According to B3LYP-D4/C-PCM, the intermediate in the aqueous cleavage of the In-N bond of In(OH)2(H2O)-NHIn(OH)2(H2O) (a cluster model of InN) by F⁻ (3 further explicit waters, etchant at 1 mol/L, a path on which the metal first binds the new group; at this point: with the bond whole and a new group other than water on the metal) has an indium–nitrogen separation along the bond to the leaving group of 2.169 Å, a new In–F bond length of 2.142 Å and an angle between the newly formed bond and the leaving-group bond of 91 deg. At the ωB97X-D3(BJ) level, gaseous In(NHMe)3 (name: tris(methylamido)indium) shows a distance from central In to ligand N of 2.010 Å and a θ(N–In–N) of 120 deg.